Computed values

- AgBO2 in I-42d, No. 122: MACE-MPA-0 (machine-learned potential) (remark: without LO-TO splitting) highest optical phonon frequency at Γ 938 cm^-1
- In4Al2N5P in P3m1: PET-MAD-S 1.6 (machine-learned potential) (remark: without LO-TO splitting) highest optical phonon frequency at Γ 783 cm^-1
- MgSc2SeSTe2 in P1, No. 1: MACE-MPA-0 (machine-learned potential) (remark: without LO-TO splitting) highest optical phonon frequency at Γ 313 cm^-1
- ZrTeHI in R3m, No. 160: r²SCAN+D3(BJ) (remark: without LO-TO splitting) highest optical phonon frequency at Γ 925 cm^-1
- H2Pb2SOI2 in Cm, No. 8: rVV10 (remark: without LO-TO splitting) highest optical phonon frequency at Γ 3558 cm^-1
- Zn5S2Se3 in I-4m2, No. 119: PBEsol (remark: without LO-TO splitting) highest optical phonon frequency at Γ 315 cm^-1
- TaCoRh in C2/m, No. 12, -1.5% equibiaxial strain in (001): PET-OMat-S (machine-learned potential) (remark: without LO-TO splitting) highest optical phonon frequency at Γ 238 cm^-1
- Zn4Cu in I4/mmm, No. 139, keeping the Pt4Cu lattice: PBEsol (remark: without LO-TO splitting) highest optical phonon frequency at Γ 174 cm^-1